Calculated properties

Calculations on rhombohedral Sn2In3AuS8 [R3m] with TM yield a density of electronic states g(E) within roughly 0.4 eV on either side of the Fermi level of 0.106 states/eV per atom.

With PBEsol, we obtain for the (10-10) surface of Ni3Au2CuSn6 [P-3m1] (10.6 Å film) a workfunction of 4.42 eV.

Calculations on substitutional Al on the Co site (Al_Co) in tetragonal TiVMoCo [P4mm] (1/8 substitution) with PBEsol yield a substitution energy E_sub of -0.07 eV.

Calculations on a neutral Ir-site vacancy (V_Ir) in tetragonal Ta2IrB2 [P4/mbm] (30-atom cell, μi = μi(pure element)) with PBEsol yield a defect formation energy of 3.30 eV.

With HSE06, we obtain for triclinic MoWOsTe4 [P-1] a volume of 25.6 Å³ per atom.

Calculations on substitutional Sb on the S site (Sb_S) (site 1 of 3) in orpiment (diarsenic trisulfide) (1/24 substitution) with MACE-MPA-0+D3(BJ) (machine-learned potential) (remark: doubtful: it relaxed to a cell whose proportions differ from the given one's by over 8%) yield a substitution energy E_sub of 1.16 eV.

With HSE06, we obtain for the (001) surface of CaMgGe [Pnma] (12.4 Å film) an ionization potential of 2.69 eV.

Calculations on tetragonal ScPt2Zn [I-4m2] with r2SCAN yield a unit cell dimension a of 3.832 Å, a unit-cell parameter c of 8.589 Å, a ρ_calc of 13.18 g/cc, an average nearest-neighbor distance of 2.710 Å and a shortest interatomic distance of 2.710 Å.

With vdW-DF-cx, we obtain for a neutral Zn-site vacancy (V_Zn) (site 1 of 5) in trigonal MgZn5S3Te3 [P3m1] (36-atom cell, μi = μi(pure element)) (remark: doubtful: it includes the strain energy of another functional's geometry) a defect formation energy of 2.21 eV.

With HSE06, we obtain for orthorhombic Cs2IrOCl5(001) surface [Cmcm] (12.9-Å-thick slab) an ionization potential of 7.22 eV.

With r2SCAN, we obtain for Sn substituting for In (site 1 of 2) in In2Al4P5As [P3m1] (12.5% Sn) a unit cell dimension a of 3.984 Å, a unit-cell parameter c of 19.78 Å, an average distance from the dopant site to its 4 nearest neighbors of 2.578 Å and a relative change in volume per atom of 0.325 %.

With HSE06, we obtain for tetragonal LaSnSe(100) surface [P4/nmm] (16.7-Å-thick slab) a calculated Eg of 0.00 eV.